compound & symmetry & system & theory & remark & highest-frequency Γ mode without LO–TO splitting [1/cm] \\
\hline
sodium lithium tantalum oxide (NaLi$_{2}$Ta$_{3}$O$_{6}$) & Cm & - & PBEsol & without LO-TO splitting & 629 \\
zirconium niobium arsenide (ZrNbAs) & I4/mmm & in the unit cell of ZrNbSb & PBEsol & without LO-TO splitting & 222 \\
cesium lithium fluoride (CsLi$_{2}$F$_{3}$) & Immm & - & PBEsol & without LO-TO splitting & 427 \\
Ti-W-Rh compound Ti$_{2}$WRh & P4/mmm & - & vdW-DF-cx & without LO-TO splitting & 323 \\
LiCa4P3N6 & Im-3m & - & r²SCAN & without LO-TO splitting & 1192 \\
Sc$_{4}$ZnAs$_{4}$S & R3m & - & PET-OMat-S (machine-learned potential) & without LO-TO splitting & 355 \\
AlGa$_{3}$NAs$_{3}$ & Pmm2 & in the unit cell of Ga$_{3}$AlNP$_{3}$ & PBEsol & without LO-TO splitting & 474 \\
W-Co-Ni compound WCo$_{2}$Ni & P4/mmm & - & MACE-MPA-0 (machine-learned potential) & without LO-TO splitting & 254 \\
Ga$_{7}$P$_{5}$Sb$_{2}$ & R3m & in the unit cell of In$_{7}$P$_{5}$Sb$_{2}$ & r²SCAN & without LO-TO splitting & 285 \\
barium magnesium lead silicide (BaMg$_{4}$Pb$_{2}$Si) & P4/mmm & - & r²SCAN & without LO-TO splitting & 272 \\
TiCdSeO$_{6}$ & P312 & in the unit cell of CdTiTeO$_{6}$ & r²SCAN & without LO-TO splitting & 662 \\
ordered Cd$_{0.25}$Zn$_{0.75}$Se$_{0.5}$Te$_{0.5}$ & R3m & +2.25% strain applied along the [11$\bar{2}$0] axis & Stillinger-Weber (force field) & without LO-TO splitting & 307 \\